First-principles data

* Cs2Ba2AsSb (space group P4mm): DFT (PBEsol) formation energy from the elements -0.8 eV atom⁻¹
* ordered Sn₀.₅Si₀.₅As (space group I4̄2d): HSE06 hybrid DFT (remark: doubtful: it includes the strain energy of another functional's geometry) formation energy from the elements 0.1 eV atom⁻¹
* PdTiSc (space group P6̄2m): HSE06 hybrid DFT (remark: doubtful: it includes the strain energy of another functional's geometry) formation energy from the elements -0.6 eV atom⁻¹
* Pd₃PtFe₂Re₄ (space group P4mm): r2SCAN-L (remark: doubtful: it includes the strain energy of another functional's geometry) formation energy from the elements 0.3 eV atom⁻¹
* Sc4PbAsTe2 (space group P2/m): HSE06 hybrid DFT formation energy from the elements -1.2 eV atom⁻¹
* Mg₃Be₂SSe₄ (space group I4̄m2): PET-MAD-S 1.6 (machine-learned potential) formation energy from the elements -1.2 eV atom⁻¹
* Pd₃W (space group P4/mmm): MACE-MPA-0 (machine-learned potential) formation energy from the elements -0.1 eV atom⁻¹
* AuNiZr₂ (space group Pmc2₁): optB88-vdW (remark: doubtful: it includes the strain energy of another functional's geometry) formation energy from the elements -0.5 eV atom⁻¹
* 1T-NbSe₂: HSE06+D3(BJ) (remark: doubtful: it includes the strain energy of another functional's geometry) formation energy from the elements -0.9 eV atom⁻¹
* HfGeW2Si2 (space group Amm2): PET-OMAD-S (machine-learned potential) formation energy from the elements 0.0 eV atom⁻¹
* Co2N (space group P-31m): MS0 (remark: doubtful: it includes the strain energy of another functional's geometry) formation energy from the elements 0.3 eV atom⁻¹
* Al₅TaTi₆ (space group Cmmm): vdW-DF-cx (remark: doubtful: it includes the strain energy of another functional's geometry) formation energy from the elements -0.3 eV atom⁻¹
* C15 Mn₂U: optPBE-vdW (remark: doubtful: it includes the strain energy of another functional's geometry) formation energy from the elements 0.0 eV atom⁻¹
* VTaNa₂S₄ (space group P6̄): r2SCAN meta-GGA formation energy from the elements -1.3 eV atom⁻¹
* AlIn₃YN₅ (space group Imm2): SevenNet-l3i5 (machine-learned potential) formation energy from the elements -0.5 eV atom⁻¹
* Pt₃Ru (space group Pm3̄m): PET-OMat-S (machine-learned potential) formation energy from the elements 0.1 eV atom⁻¹